Simulation summary

According to r2SCAN+rVV10, Ta₃S₂ (space group No. 139) has a bulk elastic modulus of 82 GPa.